Compound, Symmetry, Case, Functional, Result
Ti6C2N(100) slab, "P4_2/mnm, No. 136", 7.4 Å film, r2SCAN meta-GGA, mean distance to the nearest neighbour 2.060 Å; distance between the film's outermost nuclei 6.461 Å; shortest distance between two atoms 1.969 Å
FeCo4, -, "(0001) film, about 8 Å thick ({111} on the underlying cubic axes), with Pt for the outermost Co", DFT (PBEsol), mean distance to the nearest neighbour 2.331 Å; height between the outermost atoms 7.318 Å; distance from a replaced site to the nearest atom of the rest of the film 2.485 Å
CaYAuSn, F-43m, "(110) surface, 12.9 Å film", r2SCAN meta-GGA, mean distance to the nearest neighbour 3.065 Å; distance between the film's outermost nuclei 10.90 Å; shortest distance between two atoms 2.926 Å
Mo5S7SeTe2, "Cm, No. 8", "freestanding sheet, 1 layer", r2SCAN+D3(BJ), mean distance to the nearest neighbour 2.446 Å; height between the outermost atoms 4.014 Å; lattice constant a 3.256 Å; lattice constant b 28.00 Å
Nb2SC MAX phase(11-20) slab, "P6_3/mmc, No. 194", 4.9 Å film, r2SCAN meta-GGA, mean distance to the nearest neighbour 2.230 Å; distance between the film's outermost nuclei 3.902 Å; shortest distance between two atoms 2.115 Å
cesium potassium cadmium fluoride (CsK2CdF5), "Immm, No. 71", "(100) face, 8.7 Å film", HSE06 hybrid DFT, mean distance to the nearest neighbour 2.384 Å; distance between the film's outermost nuclei 7.053 Å; shortest distance between two atoms 2.184 Å
sodium lithium lanthanum phosphide (NaLi2LaP2), "P-3m1, No. 164", "(11-20) face, 8.6 Å film", HSE06 hybrid DFT, mean distance to the nearest neighbour 2.599 Å; distance between the film's outermost nuclei 6.800 Å; shortest distance between two atoms 2.447 Å
HfZr3CN3(110) slab, "P4mm, No. 99", 4.6 Å film, r2SCAN meta-GGA, mean distance to the nearest neighbour 2.205 Å; distance between the film's outermost nuclei 2.412 Å; shortest distance between two atoms 2.102 Å